Calculated properties

At the r²SCAN+rVV10 level, AgCl2F2 [P4/mbm] shows an E_above_hull of 78 meV atom⁻¹, a cohesive energy of the solid of 2.32 eV/atom and a mass density of 3.97 g cm⁻³.
At the r²SCAN+U+rVV10 level, CoTl6Cl8 [R-3m] shows a Nv at 300 K of 1.6e+19 per cm³, a splitting between the top valence band and the next same-spin band of 0.00 eV and an energy separation between the spin-up and spin-down valence-band maxima of 0.11 eV.
At the r²SCAN+rVV10 level, Co(CH4N2S)2(SCN)2 [P-1] shows a density of states effective mass for electrons of 16 m0, a conduction band effective density of states Nc at 300 K of 1.7e+21 per cm³, an energy offset of the next same-spin conduction band of 0.73 eV, a mh* of 5.0 m0, a hole density-of-states effective mass of 6.2 m0 and a Nv at 300 K of 3.9e+20 per cm³.
At the r²SCAN+rVV10 level, BiSnZnSb [R3m] shows a calculated energy band gap of 0.00 eV.
According to r2SCAN, GaAuAgSc [F-43m] (remark: metallic, and in good metals electrons carry most of the heat) has a Pugh ratio (K/G) of 6.21, a longitudinal speed of sound of 3.72 km s⁻¹, a transverse acoustic velocity of 1.35 km s⁻¹, a mean sound velocity vm of 1.54 km s⁻¹, a Debye characteristic temperature of 176 K and a minimum lattice thermal conductivity κ_min of 0.53 W m-1 K-1.
At the r2SCAN level, Ga2Zn2MgBa [P-3m1] shows a shortest Zn–Ga bond length of 2.55 angstrom, a shortest Mg–Zn bond length of 2.90 angstrom and a shortest Ba–Ga bond length of 3.49 angstrom.
At the r2SCAN level, costibite CoSbS shows an incompressibility of 119 GPa.
According to r2SCAN, HfCu4In [F-43m] has a Hf 5d electron count per atom (filled states) of 3.2, a Hf 5d-band center vs. EF (occupied states) of -3.25 eV, a Cu 3d electron count per atom (filled states) of 9.7, a Cu 3d-band center vs. EF (occupied states) of -3.88 eV, an In 5s electron count per atom (filled states) of 1.2 and an In 5s-band center vs. EF (occupied states) of -7.26 eV.
At the r²SCAN+U level, FeTi4P6O24 [C2] shows an electric field gradient (EFG) Vzz at iron nuclei of 21.6 ×10²¹ V/m² and a ηQ(Fe) of 0.47.
According to r2SCAN, In2Y5O2 [Imma] has an ε1 at 633 nm of 1.0 and an imaginary relative permittivity (2nk) at 633 nm of 16.
According to r2SCAN, CrMo2V [P4/mmm] has a mean Bader atomic volume of vanadium of 10.3 Å^3, a mean Bader atomic volume of molybdenum of 16.8 Å^3 and a mean Bader atomic volume of chromium of 11.8 Å^3.
At the HSE06 level, C9H10AgNO2 [P21] shows a calculated direct band gap of 4.86 eV and a calculated fundamental gap including spin–orbit effects of 4.78 eV.
At the r²SCAN+rVV10 level, RhLa2As2 [P63/mmc] shows an unscreened free-electron (Drude) plasma energy of 2.83 eV, a lowest principal unscreened plasma frequency of 0.73 eV, a lowest plasmon energy of 13.28 eV, a solar-weighted absorptance of an optically thick sample of 57 %, a visible transmittance T_vis at a film thickness of 10 nm of 42 % and a spectral width of the hyperbolic regime of 0.15 eV.
At the r2SCAN level, Sn2Cu2La [P4/nmm] shows an electronic density of states N(EF) with SO coupling of 0.36 per eV per atom.
According to HSE06, PuYCsI6 [P312] has a calculated energy band gap of 1.47 eV.
At the r2SCAN level, RuCo [Pmma] shows an electric field gradient (EFG) Vzz at cobalt nuclei of 1.80 ×10²¹ V/m², a ηQ(Co) of 0.57, a magnitude of the Co quadrupole coupling constant of 18.2 MHz, a highest zero-field quadrupole resonance frequency of the Co nuclei of 3.78 MHz, an electric field gradient (EFG) Vzz at ruthenium nuclei of -1.56 ×10²¹ V/m² and a ηQ(Ru) of 0.40.